{"compound": "NbSeS2", "space_group": "P21/m", "system": "element: S, hole: whole", "method": "r2SCAN, with a whole hole", "position of the first maximum in the first derivative of the full-core-hole S K-edge XAS spectrum [eV]": 2469.9, "full-core-hole first-peak position in S 1s XAS [eV]": 2471.8, "absorption cross-section at the first S K-edge peak with a full core hole [Mb]": 0.169, "position of the most intense feature in the sulfur K-edge spectrum calculated with a full 1s hole [eV]": 2471.8}